| Compound | System | Functional | Remark | net Al loading per cycle at T = 100 °C [atoms/nm²] | net Ni loading per cycle at T = 100 °C [atoms/nm²] |
|---|---|---|---|---|---|
| three-pulse thermal ALD process for NiAl with Ni(CH₂CHCH₂)₂ first, AlCl₃ second and H₂ third on Al-terminated NiAl(100) | doses: 10 Pa for 2 s then 100 Pa for 10 s then 100 Pa for 10 s, with 5 s purges | a mean-field microkinetic model on optB88-vdW//rev-vdW-DF2 (worse than guessing on published processes) | this model missed its lab check; growth from the precursor alone may be false; the model has no sink for the precursor's carbon, so any that stays limits growth; no growth of NiAl; that may be false, as this functional puts deposition too far uphill | 0.00 | 0.00 |